{"compound": "SrAu4In", "space_group": "F-43m", "system": "K substituting for Sr, 25% K", "method": "DFT-PBEsol", "extinction coefficient at 193 nm": 1.496}
{"compound": "strontium molybdenum fluoride SrMoF6", "space_group": "Fm-3m, #225", "system": "(001) slab, 13.0 Å thick film", "method": "DFT (r2SCAN)", "remark": "doubtful: the run may have ended in a false, metastable or unconverged electronic or spin state", "work function [eV]": 5.0}
{"compound": "strontium gold phosphide SrAuP", "space_group": "P-6m2, #187", "method": "DFT-PBEsol", "elastic Debye temperature [K]": 259.9}
{"compound": "calcium zinc gallium germanide Ca2Zn3GaGe4", "space_group": "C222, #21", "system": "Hg-for-Zn substitution (4-fold site), 1 in every 9 substituted", "method": "r2SCAN+SOC", "remark": "doubtful: it includes the strain energy of another functional's geometry", "substitution energy [eV]": 0.4}
{"compound": "Co3NiPt4 intermetallic", "space_group": "P1, #1", "method": "DFT-PBEsol", "energy of formation [eV per atom]": -0.1}
{"compound": "Co2PtNi6 intermetallic", "space_group": "C2/m, #12", "method": "BEEF-vdW", "computed band gap [eV]": 0.0}
{"compound": "NbW6 intermetallic", "space_group": "C2/m, #12", "method": "optB88-vdW", "density of states within about 0.4 eV of the Fermi level [states/eV per atom]": 0.434}
{"compound": "BaPd2Al5", "space_group": "Immm", "system": "neutral Pd vacancy, 32-atom cell, from the pure elements", "method": "MACE-MPA-0 (machine-learned potential)", "defect formation energy [eV]": 2.4}
{"compound": "TiIn3 intermetallic", "space_group": "I4/mmm, #139", "system": "(100) slab, 4.2 Å thick film", "method": "DFT (r2SCAN)", "surface energy [J/m²]": 1.0}
{"compound": "ordered ZnSi0.5Ge0.5P2", "space_group": "I-4, #82", "system": "neutral Zn-on-Ge antisite defect, periodic cell with 40 atoms", "method": "DFT (LDA)", "computed widest gap near the Fermi level [eV]": 1.057, "computed gap between filled and empty levels [eV]": 0.000}
{"compound": "Bi2Se2Te", "system": "S-for-Se substitution (3-fold site) in a sheet, S doping level: 25%", "method": "BLYP", "remark": "doubtful", "ionization potential [eV]": 5.1}
{"compound": "omega-phase Ti", "system": "substitutional W (11-fold site), 1 in every 48 substituted", "method": "DFT (r2SCAN)", "lattice constant a [Å]": 4.572, "lattice constant c [Å]": 2.814, "mean distance from the doped site to its 11 nearest neighbours [Å]": 2.855, "change in volume per atom [%]": -0.194}